crystal  symmetry  case  theory  remark  result
amorphous indium gallium oxide with an atomic In:Ga ratio of 1:1  -  Ga atom (bonded to 6 O at 1.88 to 2.16 Å), sample 1, generated by quenching, no defect introduced  HSE06 on r2SCAN geometries  such values missed their lab check; a learned potential made the glass  ⁷¹Ga NMR quadrupolar coupling parameter C_Q -22.0 MHz
3C-SiC  F-43m  Fe on C's site, charge +2, 2 unpaired electrons, Fe relaxed off the site, like an interstitial beside a vacancy, no free-carrier scattering, 1e20 defects/cm³  r2SCAN + T-matrix and Boltzmann transport  this method missed its lab check on dopants that give free carriers; the defect's scattering is probably a little low; leaves out scattering by the defect's spin or reorientation  average phonon-defect relaxation rate 1/τ at 2 THz, force-constant change only 0.25 ns⁻¹; average phonon-defect relaxation rate 1/τ at 3 THz, force-constant change only 1.5 ns⁻¹; average phonon-defect relaxation rate 1/τ at 4 THz, force-constant change only 6.1 ns⁻¹; average phonon-defect relaxation rate 1/τ at 6 THz, force-constant change only 100 ns⁻¹; average phonon-defect relaxation rate 1/τ at 8 THz, force-constant change only 180 ns⁻¹; average phonon-defect relaxation rate 1/τ at 12 THz, force-constant change only 120 ns⁻¹
amorphous In-Ga-Zn-O (In:Ga:Zn = 3:1:1)  -  Zn atom (bonded to 5 O at 1.92 to 2.17 Å), sample 1, generated by quenching, no defect introduced  HSE06 on r2SCAN geometries  such values missed their lab check; a learned potential made the glass  ⁶⁷Zn C_Q 27.7 MHz
amorphous InGaZnO4 (cooled at 3 K/ps)  -  Ga atom (bonded to 4 O; 3.08 Å from the defect) at interstitial H (charge -1; as H on metal; nearest metals Zn at 1.8 Å, In at 2.0 Å, Zn at 2.1 Å, Ga at 3.1 Å and Ga at 3.4 Å)  LAK on r2SCAN geometries  such values missed their lab check; a learned potential made the glass; usually not the lowest form at this charge; includes a lasting rearrangement of the glass  ⁷¹Ga NMR quadrupolar coupling parameter C_Q -17.6 MHz
reaction TeOCl2(g) → TeCl2(g) + O(g)  -  -  PBE0-D3(BJ)//ωB97X-D3(BJ)  not checked against measurements  bond cleavage energy at 0 K 3.62 eV
gas-phase reaction Nb(SiMe3)Cl4 → NbCl4 + SiMe3  -  -  r2SCAN-D4//PBE0-D3(BJ)  not checked against measurements  BDE at 298 K 148.7 kJ mol⁻¹
hydroxylated m-HfO2(-111) with terminal and bridging OH coverages of 2.3 and 2.3 nm⁻²  -  Mo atom (bonded to O and 4 Cl, and to O of the surface) of intact adsorbed MoOCl4, adsorption density 0.76 nm⁻²  r2SCAN ΔSCF on r2SCAN+rVV10 geometries  its lab check passed, but had no case like this; partly dissociated, with a bond stretched by over 18%; its calibration, in a metal, may not carry over; a bond of the surface opens; less sure, as electrons probably drifted into a level that the hole pulls down; functionals disagree widely; less sure for a transition metal in a compound  Mo 3d5/2 core ionization energy (relative to the vacuum level of the surface with no adsorbate, calibrated using one experimental peak) 237.76 eV
ion-pair production in the gas phase (e + GaCl2(NH3) → GaCl(NH3)⁺ + Cl⁻ + e)  -  -  CCSD(T)//ωB97X-D3(BJ)  not checked against measurements  thermodynamic threshold energy at 0 K 7.15 eV
gaseous Ph⁺  -  cation of: phenyl radical  ωB97M-V//ωB97X-D3(BJ)  -  ground-state 2S + 1 value 1
(110) face of GaAs whose topmost Ga atoms each carry one OH and whose topmost As atoms each carry one H  -  band of the Ga-O stretch of OH bonded to Ga (mixed with the motion of the slab's own bonds; 6 modes per cell), cell area 1.4 nm²  rev-vdW-DF2  not checked against measurements  surface-normal component of the infrared intensity per cell 93 km/mol
TiN(100) (clean surface)  -  reaction HfCl4 → HfCl3* + Cl* at a full inhibitor layer of pyridine (bound by pyridine → C5H4N* + ½ H2; 4.5 per nm²), 1.78 nm² supercell  optB88-vdW//r2SCAN+rVV10  not checked against measurements; other bonds change too; the inhibitors move aside, over an unknown barrier; the top may be a constrained point on the way into the layer  E_TS relative to the separated reactants 1.37 eV; ΔE_TS, inhibited minus uninhibited surface, each at its best site 3.21 eV
non-polar orthorhombic (Pbcn) HfO2 with Mn on 6.25% of the cation sites and compensating vacancies on 3.12% of the O sites  -  stress-free, one quasi-random Hf30Mn2O62 cell  PBEsol  not checked against measurements  shortest pseudocubic lattice parameter 4.935 Å; median of the three pseudocubic lattice parameters 5.192 Å; longest pseudocubic axis 5.648 Å
atomic silicon overlayer on the molybdenum (110) surface  -  surface cell area 1.12 nm²  rev-vdW-DF2  -  surface work function at 0.9 adsorbates/nm² 4.89 eV; Δq_Bader per adsorbate (mean, negative for electron gain) at 0.9 nm⁻² -0.31 e; surface work function at 2.7 adsorbates/nm² 4.99 eV; Δq_Bader per adsorbate (mean, negative for electron gain) at 2.7 nm⁻² -0.30 e; surface work function at 5.3 adsorbates/nm² 5.05 eV; Δq_Bader per adsorbate (mean, negative for electron gain) at 5.3 nm⁻² -0.23 e
two-atom system of uncharged Cd and Lu in free space  -  lowest unrestricted SCF solution located  scalar-relativistic CCSD(T)  unlike r2SCAN's  net unpaired electron count at an internuclear distance of 2 Å 1
Si(111), with one Cl on each top Si atom  -  recoil ejection of SiCl from the surface, kick along the outward normal to the group SiCl as a whole, which has 3 Si-Si bonds to the surface and whose Si lies 2.06 Å below the highest atom, 1.15 nm² cell at 0 K, one trajectory after a recoil of 8.435 eV  r2SCAN molecular dynamics  -  displacement of the most displaced slab atom as the departing SiCl clears the surface 0.15 Å
antiparallel PtSe2 homobilayer with an interlayer registry midway between AbC AcB and AbC BaC  -  +4% equibiaxial strain, bottom-up stacking notation, uppercase anions  rev-vdW-DF2  not checked against measurements; sensitive to the choice of valence shells  relative energy ΔE (reference: AbC AcB stacking) 35.33 meV per unit cell; distance from the top atomic plane of the lower layer to the bottom atomic plane of the upper layer 2.812 Å
layered hexagonal AlN doped with 16.7 cat% In, held flat  -  Al40In8N48 SQS supercell, one configuration, coherent with wurtzite (0001) at +1% biaxial strain  r2SCAN  the same calculation in HSE06 missed its lab check  computed band gap E_g (counting any defect levels) 2.86 eV
elementary step CH2CCCHCHCHCO* + * → CH2CCCHCHCHC* + O* on Rh(211)  -  -  rev-vdW-DF2  not checked against measurements  reaction energy with each species adsorbed separately -0.46 eV
gas-phase reaction MoCpH(CO)3 + H2 → MoH2(CO)3 + CpH  -  -  transition-state theory on r2SCAN-D4//PBE0-D3(BJ)  not checked against measurements; the saddle lies below the separated products; oxidative addition wasn't searched  log10(k_obs/s⁻¹) under pseudo-first-order conditions, 100 Pa co-reactant, 200 °C -24.5; log10(k_obs/s⁻¹) under pseudo-first-order conditions, 100 Pa co-reactant, 300 °C -18.6; log10(k_obs/s⁻¹) under pseudo-first-order conditions, 100 Pa co-reactant, 400 °C -14.4
transfer of the cyclo[C(CHCH3)CHCHCHCH] ligand from Ir(cyclo[C(CHCH3)CHCHCHCH])(chd)* to the Ir(211) surface, leaving Ir(chd)*  -  chd: 1,3-cyclohexadiene  RPBE//rev-vdW-DF2  this method puts whole depositions too far uphill  reaction energy with each species adsorbed separately -0.71 eV
amorphous In-Ga-Zn-O (In:Ga:Zn = 1:1:4)  -  O atom (bonded to 1 In, 1 Ga and 1 Zn; 3.22 Å from the defect) at interstitial H (charge +1; as a hydroxyl; nearest metals Zn at 2.5 Å, Zn at 2.5 Å, In at 2.6 Å, Zn at 2.7 Å and In at 2.7 Å)  r2SCAN  not checked against measurements; a learned potential made the glass; includes a lasting rearrangement of the glass; without the cell's charged background, about 0.2 eV higher per unit of positive charge; with the core hole its sign may differ  ΔE_B(O 1s, initial state) with respect to the pristine-film O average 0.15 eV; initial-state ΔBE(O 1s) vs. the same atom without the defect 0.11 eV
methylated amorphous SiO2 (a model of SiOCH), with 2.8 Si-CH3 and 1.4 OH per nm²  -  tetrakis(dimethylamido)hafnium adsorbed on a full inhibitor layer of acetic acid (bound by AcOH + OH* → C2H3O2* + H2O; 0.7 per nm²), 1.45 nm² cell  transition-state theory on rev-vdW-DF2//r2SCAN+rVV10  not checked against measurements; one patch of a glass that a learned potential made; the slab may have a lower form; with estimated vibrations  log10 of the rate constant for non-dissociative desorption in s⁻¹ at 150 °C 11.9
F-terminated m-ZrO2(-111) (18.0 F nm⁻²)  -  reaction Zr* + 4 F* + 3 Ga(NMe2)3(g) → Zr vacancy + ZrF(NMe2)3(g) + 3 GaF(NMe2)2(g) at a top Zr atom (originally bonded to already come out onto the surface, 6.4 Å from its site, and has 6 F), reconstructed surface, 1.33 nm² cell  r2SCAN+rVV10  this method missed its lab check on which materials etch; the surface has many rebuilt forms, and lower ones may exist; the surface is metastable, as it has a lower form  overall reaction energy, normalised to the number of atoms removed 3.87 eV
Nb4B3C2  Cmcm  r2SCAN structure, axes c < a < b  LAK + Boltzmann transport with a constant mean free path  the same calculation in r2SCAN missed its lab check; so anisotropic that a polycrystal's value can lie far from the mean  normal Hall coefficient at 295 K (low field along a, negative for n-type conduction) -5.23 ×10⁻¹⁰ m³/C; weak-field ordinary Hall coefficient at 295 K with the magnetic field along the b axis -5.74 ×10⁻¹⁰ m³/C; low-field ordinary Hall coefficient R_H at 295 K for B ∥ c -4.99 ×10⁻¹⁰ m³/C; directional mean of the ordinary Hall coefficient for ω_cτ ≪ 1 at 295 K (R_H < 0 for electrons) -5.32 ×10⁻¹⁰ m³/C
amorphous Si3N4, surface groups: 4.3 NH2/nm² + 4.3 NH/nm²  -  tetrakis(dimethylamido)hafnium adsorbed on a full inhibitor layer of butyltrihydroxysilane (bound by Si(nBu)(OH)3 + NH2* → SiC4H11O3* + NH3; 3.4 per nm²), less one molecule per cell,, cell footprint 1.16 nm², gas pressure set to 10 Pa  transition-state theory on r2SCAN+rVV10  not checked against measurements; one patch of a glass that a learned potential made; the reference layer relaxed to a lower form; the slab has a lower form; with estimated vibrations  log10 θ_mol,eq (fractional, non-reactive) at 250 °C -3.9
Pt single atom + V_S(top) in free-standing 1T-SnS2 monolayer  -  adsorbed from above, 47-atom sheet supercell  HSE06+rVV10 on r2SCAN+rVV10 geometries  -  energy of the highest occupied state referenced to the atom-side vacuum level -7.31 eV; LUMO level, with the atom-side vacuum level as zero -4.76 eV
reaction SnHCl(g) → SnH(g) + Cl(g)  -  -  r2SCAN-D4//ωB97X-D3(BJ)  not checked against measurements  bond cleavage energy at 0 K 3.88 eV
two-atom system of uncharged As and Ru in free space  -  lowest unrestricted SCF solution located  scalar-relativistic r2SCAN  spin-contaminated, so the true ground state's may differ  net unpaired electron count at an internuclear distance of 0.3 Å 1
formation of SiHCl* and Cl* from adsorbed SiHCl2 on (010)-oriented ScSi with Sc/Si surface termination (Miller indices for c < a < b)  -  -  harmonic transition-state theory on r2SCAN+rVV10//rev-vdW-DF2  the same calculation in rev-vdW-DF2 missed its lab check on barriers; the program warned about an electronic state; no saddle was found on the path; a reactant or product has no intact minimum; further bonds break past the saddle  log10 of the reverse rate constant in s⁻¹ at 300 °C, per site at unit coverages 6.2
hexagonal B2Ir3Lu  P6/mmm  -  HSE06  not checked against measurements; the lattice has imaginary phonons at 295 K in one or more functionals  ρ₀λ product along a (constant mean free path approximation) 26.1 ×10⁻¹⁶ Ω m²; ρλ along the c axis at constant λ 12.2 ×10⁻¹⁶ Ω m²; direction-averaged ρ₀λ product (constant mean free path approximation) 18.9 ×10⁻¹⁶ Ω m²
reaction Ti(N(CH3)2)2* → Ti(CH3NCH2)(N(CH3)2)* + H* on Si-terminated C54-TiSi2(111)  -  -  rev-vdW-DF2  this method missed its lab check; the barrier may be too low, as DFT didn't follow the whole path  forward activation barrier from the adsorbed reactant 0.92 eV
(010) surface of NiSi (indexed in Pnma with b as the shortest axis), initially clean, following adsorption of 3.5 iodine atoms per nm²  -  reaction I(g) → I(surface), 1.13 nm² surface cell  r2SCAN+rVV10  not checked against measurements; a rebuilt layer, which a real surface needn't reach; the starting surface has a lower form  integral reaction energy at this coverage, averaged from zero coverage -2.78 eV